DFT results

[r2SCAN molecular dynamics] reconstructed bare monoclinic HfO2(001) with O then replaced by S at 2.8 per nm², recoil ejection of HfS from the surface, Hf at z_top − 1.16 Å (z_top = highest atom), HfS kicked as one unit along the outward normal with its shared ligands, bonded to the surface via 4 Hf-O, 1 Hf-S and 1 S-Hf, A = 1.06 nm², T = 0 K, 18.43 eV recoil, single trajectory: gain in potential energy (at 14.19 fs) = 2.10 eV, gain in potential energy (at 26.15 fs) = 4.24 eV, gain in potential energy (at 41.77 fs) = 6.54 eV, gain in potential energy (at 59.04 fs) = 8.93 eV, gain in potential energy (at 77.04 fs) = 10.08 eV, gain in potential energy (at 101.03 fs) = 11.02 eV
[r2SCAN molecular dynamics] Ge(100)-(2×1), with one Cl on each dimer atom, one impact of a neutral 25 eV Ar atom, incident along the normal, aimed at a point 0.1 Å from the highest atom, which is Cl, on a line that passes 0.10 Å from Cl 2.0 Å above the top and 0.69 Å from Ge at the top, slab at 0 K, depths below the host's highest atom, negative above it (remark: one trajectory, not a mean): gain in potential energy (at 1.2 fs) = -0.01 eV, gain in potential energy (at 7.1 fs) = 0.07 eV, gain in potential energy (at 13 fs) = 1.03 eV, gain in potential energy (at 19.3 fs) = 6.80 eV, gain in potential energy (at 25.9 fs) = 14.15 eV, gain in potential energy (at 40.2 fs) = 4.37 eV
[r2SCAN molecular dynamics] Mo(110) without adsorbates, one impact of a neutral 25 eV H atom, projectile launched perpendicular to the surface, aimed to miss top-layer molybdenum by 0.87 Å and molybdenum 2.1 Å deep by 0.84 Å, 0 K substrate, depths taken from the highest host atom, negative above it (remark: one trajectory, not a mean; leaves out the loss to the electrons, which may be larger): gain in potential energy (at 0.1 fs) = -0.73 eV, gain in potential energy (at 1 fs) = -1.85 eV, gain in potential energy (at 1.9 fs) = -2.41 eV, gain in potential energy (at 2.8 fs) = 1.42 eV, gain in potential energy (at 3.8 fs) = 4.86 eV, gain in potential energy (at 4.7 fs) = -1.11 eV
[r2SCAN molecular dynamics] a-Si2N2O (NH2: 1.7 nm⁻², OH: 3.4 nm⁻², NH: 3.4 nm⁻²), recoil ejection of NH from the surface, single trajectory, recoil energy 10.66 eV, whole NH group kicked along the outward surface normal, 2 N–Si bonds to the surface, group's N atom 1.94 Å below the topmost atom, 1.18 nm² cell, 0 K (remark: a learned potential made the glass): gain in potential energy (at 4.76 fs) = 2.21 eV, gain in potential energy (at 10.3 fs) = 5.55 eV, gain in potential energy (at 18.48 fs) = 6.85 eV, gain in potential energy (at 30.84 fs) = 8.62 eV, gain in potential energy (at 44.21 fs) = 8.04 eV, gain in potential energy (at 58.4 fs) = 7.72 eV
[r2SCAN molecular dynamics] initially bare Si(100), with buckled dimers (p(2×2)), after adding 8.5 F per nm², one impact of a neutral 25 eV Ar atom, incident along the normal, aimed at a point 0.1 Å from the highest Si atom, on a line that passes 0.78 Å from F 1.4 Å above the top and 0.10 Å from Si at the top, slab at 0 K, depths below the host's highest atom, negative above it (remark: one trajectory, not a mean): gain in potential energy (at 1.2 fs) = -0.01 eV, gain in potential energy (at 7.1 fs) = 0.14 eV, gain in potential energy (at 13 fs) = 1.72 eV, gain in potential energy (at 20.4 fs) = 7.52 eV, gain in potential energy (at 30.6 fs) = 4.64 eV, gain in potential energy (at 52.7 fs) = 8.50 eV
[r2SCAN molecular dynamics] monolayer of WSe2, one impact of a neutral 25 eV Xe atom, incident along the normal, aimed at a point 0.1 Å from the highest W atom, on a line that passes 1.84 Å from Se at the top and 1.87 Å from Se at the top, slab at 0 K, depths below the host's highest atom, negative above it (remark: one trajectory, not a mean): gain in potential energy (at 318.3 fs) = 11.90 eV, gain in potential energy (at 360.3 fs) = 13.31 eV
[r2SCAN molecular dynamics] fluorinated monoclinic ZrO2(001), with 7.5 bridging F per nm², recoil ejection of ZrF2 from the surface, kick along the outward normal to the group ZrF2 as a whole with ligands that it shared with its neighbours, which has 4 Zr-O and 2 F-Zr bonds to the surface and whose Zr lies 1.14 Å below the highest atom, 1.07 nm² cell at 0 K, one trajectory after a recoil of 13.88 eV: gain in potential energy (at 13.13 fs) = 2.15 eV, gain in potential energy (at 24.28 fs) = 3.86 eV, gain in potential energy (at 39.28 fs) = 5.85 eV, gain in potential energy (at 56.26 fs) = 7.71 eV, gain in potential energy (at 76.46 fs) = 9.04 eV, gain in potential energy (at 102.79 fs) = 8.74 eV
[r2SCAN molecular dynamics] non-crystalline InGaZnO4 with OH, rearranged, then with 1.7 fluorine per nm² replacing OH, recoil ejection of F from the surface, single recoil event of 5.819 eV, F knocked outward at 0° to the surface normal, starting 0.55 Å below the highest atom, 1 F-In bond to the substrate, 1.16 nm² supercell at 0 K (remark: the fragment may still share charge with the slab where its flight was stopped; a learned potential made the glass): gain in potential energy (at 7.16 fs) = 0.72 eV, gain in potential energy (at 15.04 fs) = 1.79 eV, gain in potential energy (at 22.36 fs) = 2.52 eV, gain in potential energy (at 32.86 fs) = 3.24 eV, gain in potential energy (at 43.36 fs) = 3.67 eV, gain in potential energy (at 55.36 fs) = 3.89 eV